Calculated properties

| crystal | symmetry | system | functional | remark | result |
|---|---|---|---|---|---|
| tetragonal Hf₄ZrMn₅ | P4/mmm | ferromagnetic | r2SCAN | doubtful: it includes the strain energy of another functional's geometry | formation energy 0.06 eV per atom |
| monoclinic Ti₂NbCrC₃ | Cm | - | r2SCAN | doubtful: a missing or small moment may come from starting with too little spin, or none | DOS within ~0.2 eV of E_F 0.500 states/eV per atom |